| Crystal | Space group | Theory | Result |
|---|---|---|---|
| Ga$_{17}$In$_{2}$ | R$\bar{3}$m | r²SCAN | mean Bader basin volume V$_{Bader}$ of In 22.2 Å3; mean Bader basin volume V$_{Bader}$ of Ga 19.1 Å3 |
| SmTlGeS$_{4}$ | P2$_{1}$/m | r2SCAN+rVV10 | mean Bader basin volume V$_{Bader}$ of Tl 29.9 Å3; mean Bader basin volume V$_{Bader}$ of Sm 17.9 Å3; mean Bader basin volume V$_{Bader}$ of Ge 11.9 Å3; mean Bader basin volume V$_{Bader}$ of S 28.7 Å3 |